formula  system  theory  remark  Arrhenius activation energy of desorption of the gaseous product (250 °C) [eV]  log10 of the rate constant of desorption of the gaseous product in s⁻¹ (250 °C)
a-SiO2 (4.1 OH/nm²)  reaction O-H* + SiMe3Cl → O-SiMe3* + HCl (SiMe3Cl = chlorotrimethylsilane), surface cell area 1.45 nm², p = 10 Pa  transition-state theory on rev-vdW-DF2//r2SCAN+rVV10  not checked against measurements; one patch of a glass that a learned potential made; the slab has a lower form  0.25  13.0